Simulation summary

According to DFT (PBEsol), CsGeF3 (space group R3c) has an elastic modulus C13 of 5.58 GPa, an elastic modulus C33 of 35.19 GPa, an elastic modulus C44 of 4.15 GPa, a Poisson's ratio (Hill) of 0.337, a longitudinal sound speed in the polycrystalline material of 2.133 km/s and a polycrystalline transverse sound velocity of 1.059 km/s.

According to mBJ, AgInTe2 (silver indium telluride) (space group Pna21) has a lowest photon energy hν with α ≥ 10 μm⁻¹ of 2.032 eV, a reflectivity R(λ = 589 nm) of 30.67 %, a real part of the complex refractive index at 589 nm of 3.368, an Im(ñ) at 589 nm of 0.594, a real part of the complex refractive index at 193 nm of 1.387 and an Im(ñ) at 193 nm of 1.956. Experiment gives AgInTe2 (chalcopyrite, I-42d) a refractive index of 3.4.